First-principles data

[RPBE-D3(0) on r2SCAN+rVV10 geometries] one HF molecule on free-standing monolayer h-BN with a triangular 16-atom hole (ten B and six N) whose 12 rim atoms are replaced by O, relaxed defect has inequivalent sides, one taken as the top (remark: r2SCAN+rVV10 missed its lab check on the few such cases measured; partly strain, at r2SCAN+rVV10's lattice constant; only a gas that has settled in a well meets a barrier): energy relative to the free gas (at the transition state for passing through) = -0.246 eV